Within N12, the zinc indium gallium selenide ZnInGaSe₄ (space group I-4) is found to have a volume per atom of 25.4 A^3/atom.